Calculated properties

We ran r²SCAN+rVV10 on pentakis(dimethylamido)tantalum adsorbed on a full inhibitor layer of aniline (bound by aniline → C6H6N* + ½ H2; 1.9 per nm²) on bare (0001) face of ruthenium (1.57 nm² cell) and found that its minimum H(molecule)–Ru(surface) distance is 2.96 Å, its Ta height of the precursor above the pristine layer's top heavy atom is 3.7 Å and its net QTAIM (Bader) charge of the adsorbed species is -0.02 e.
We ran G₀W₀@r²SCAN + r²SCAN+rVV10 relaxation energies on Sb on B's site in h-BN (P63/mmc) (remark: the host's gap may be too narrow; not converged with the cell's size; not checked against measurements) and found that its transition level ε(+/0) measured from the VBM is 0.81 eV and its transition level ε(0/2-) measured from the VBM is 5.32 eV.
When 1-octanethiol adsorbed on amorphous Si3N4 with 4.3 NH2 and 4.3 NH per nm² (2.33 nm² cell) is calculated with ωB97M-V//r²SCAN+rVV10 (remark: not checked against measurements; one patch of a glass that a learned potential made; the slab has a lower form), the molecular adsorption energy (negative if bound) is -1.08 eV.
We ran LAK on r²SCAN geometries on an In atom (bonded to 4 O; 3.28 Å from the defect) at an O vacancy holding one H (charge -1; as H on metal; the missing O was bonded to 2 In, 1 Ga and 1 Zn; nearest metals Zn at 1.8 Å, In at 1.8 Å, Zn at 2.5 Å, In at 2.7 Å and In at 3.5 Å) in amorphous In-Ga-Zn oxide (In:Ga:Zn = 4:1:1) (remark: such values missed their lab check, which had only other elements; a learned potential made the glass; it may ionize in a larger cell; metals trap two of the electrons, and in HSE06 such forms are almost never as stable as charge +1) and found that its C_Q (e²qQ/h) of ¹¹⁵In is -156 MHz.